CsTaBr6 in R-3
functional: WC
hole effective mass (harmonic mean over directions): 1.609 mₑ

Al8P2As4BiSb in I-42m
functional: mBEEF
remark: doubtful
hole effective mass (harmonic mean over directions): 0.395 mₑ

C13H10N4O5 in C2
functional: r2SCAN+D3(BJ)-ATM
remark: doubtful
hole effective mass (harmonic mean over directions): 3.791 mₑ

MgCd3SSe3 in P3m1, -1.5% (0001) biaxial strain
functional: r²SCAN
hole effective mass (harmonic mean over directions): 0.375 mₑ
energy relative to the unstrained structure: 3.666 meV/atom
average in-plane normal stress (+ tensile, − compressive): -1.332 GPa

La2SiO5 in C2/c
functional: r²SCAN
hole effective mass (harmonic mean over directions): 2.154 mₑ

Ga2SeTe2 in Imm2, +2.25% [100] uniaxial strain, lateral dimensions fixed
functional: r²SCAN
hole effective mass (harmonic mean over directions): 0.817 mₑ
energy relative to the unstrained structure: 3.204 meV/atom
uniaxial normal stress (compression negative): 1.542 GPa

C8H4As2 in P2_1/c
functional: rVV10
hole effective mass (harmonic mean over directions): 1.096 mₑ

Y6WO12 in R-3, +2% uniaxial strain along [0001]
functional: PBEsol
remark: doubtful
hole effective mass (harmonic mean over directions): 2.140 mₑ

LaFCl2 in R3m, [1-100] axis strained uniaxially by +1%
functional: vdW-DF2
hole effective mass (harmonic mean over directions): 1.171 mₑ
energy relative to the unstrained structure: 0.465 meV/atom
uniaxial normal stress (compression negative): 0.654 GPa

CsAlSe2 in C2/c, on the lattice of CsGaSe2
functional: r²SCAN
hole effective mass (harmonic mean over directions): 1.564 mₑ
G_Hill: 7.63 GPa
VRH-averaged elastic modulus E: 19.47 GPa
Poisson's ratio from the Hill-averaged bulk and shear moduli: 0.275
longitudinal wave velocity of the polycrystalline aggregate: 2.553 km s⁻¹

MnC18N5H16O4 in P-1
functional: HSE06
remark: doubtful
hole effective mass (harmonic mean over directions): 1.810 mₑ

PbHg2S3 in P3m1, same cell size and shape as PbCd2S3
functional: PBEsol
remark: doubtful
hole effective mass (harmonic mean over directions): 0.662 mₑ

Be3HgZn3S7 in R3m
functional: PBEsol
hole effective mass (harmonic mean over directions): 0.723 mₑ

Cu2BiScSe4 in I-42m
functional: LDA
hole effective mass (harmonic mean over directions): 0.613 mₑ

LiAgB2S4 in I-4, shear strain of +1.12% between the [110] and [001] directions
functional: PBEsol
remark: doubtful
hole effective mass (harmonic mean over directions): 0.986 mₑ

KGaBr6 in P1, same cell size and shape as RbGaBr6
functional: SCAN
remark: doubtful
hole effective mass (harmonic mean over directions): 3.268 mₑ

Ag3P11 in Cm, at 3 gigapascals
functional: r²SCAN
hole effective mass (harmonic mean over directions): 0.334 mₑ

Zn2MoO4 in C2/c, +2.4% [010] uniaxial strain, lateral dimensions fixed
functional: PBEsol
hole effective mass (harmonic mean over directions): 0.329 mₑ
energy relative to the unstrained structure: 1.953 meV/atom
uniaxial normal stress (compression negative): 2.319 GPa

Bi6TeO12 in R-3
functional: PBEsol
hole effective mass (harmonic mean over directions): 1.341 mₑ
G_Hill: 29.57 GPa
VRH-averaged elastic modulus E: 80.94 GPa
c11: 135.0 GPa
c12: 78.62 GPa

C10H12N2O4 in P-1
functional: TASK
remark: doubtful
hole effective mass (harmonic mean over directions): 2.094 mₑ

K2CdGeO4 in I-4
functional: r²SCAN
remark: doubtful
hole effective mass (harmonic mean over directions): 5.117 mₑ

SrGeF6 in Fm-3m
functional: SCAN
remark: doubtful
hole effective mass (harmonic mean over directions): 6.546 mₑ

Rb5AgO2Se in P4/mmm
functional: r²SCAN
remark: doubtful
hole effective mass (harmonic mean over directions): 2.146 mₑ

B7NP6 in I-4m2
functional: r2SCAN-L
hole effective mass (harmonic mean over directions): 0.317 mₑ

Na2Ga2SeTe3 in Fmm2, -2.4% biaxial strain in the (010) plane
functional: PBEsol
hole effective mass (harmonic mean over directions): 0.452 mₑ
energy relative to the unstrained structure: 7.077 meV/atom
average in-plane normal stress (+ tensile, − compressive): -1.751 GPa

Ag2MgZrSeS3 in Pm
functional: LDA
remark: doubtful
hole effective mass (harmonic mean over directions): 0.443 mₑ

CI3F in Pnma
functional: PBEsol+D3(BJ)
remark: doubtful
hole effective mass (harmonic mean over directions): 0.939 mₑ

LiAgCrO4 in I-4
functional: r²SCAN
remark: doubtful
hole effective mass (harmonic mean over directions): 8.156 mₑ

Ga2SSe2 in Cc
functional: PBEsol
hole effective mass (harmonic mean over directions): 0.452 mₑ
G_Hill: 22.69 GPa
VRH-averaged elastic modulus E: 55.33 GPa
Poisson's ratio from the Hill-averaged bulk and shear moduli: 0.219
longitudinal wave velocity of the polycrystalline aggregate: 3.684 km s⁻¹

B2SbAs in P-4m2
functional: PBEsol
hole effective mass (harmonic mean over directions): 0.233 mₑ
G_Hill: 101.3 GPa
VRH-averaged elastic modulus E: 237.5 GPa
c11: 266.8 GPa
c12: 25.54 GPa

HgPb4SSe4 in I4/m
functional: HLE17
hole effective mass (harmonic mean over directions): 0.318 mₑ

PbSnSTe in P2_1/m
functional: r²SCAN
remark: doubtful
hole effective mass (harmonic mean over directions): 0.210 mₑ